Simulation summary

Calculations on single-layer GaTe contacted by WSi2(110) with r2SCAN+rVV10 yield a VL shift on addition of the two-dimensional layer of -0.402 eV.

Calculations on Li3Ce2MnS6 (C2/m, No. 12) with DFT-HSE06 yield a calculated energy gap of 1.40 eV.